ωB97M-V without VV10//ωB97X-D3(BJ) run on gaseous Hf(NMe2)3(SMe), name: tris(dimethylamido)(methanethiolato)hafnium (remark: not checked against measurements) finished: electronic contribution to the mean static polarizability = 27.1 Å³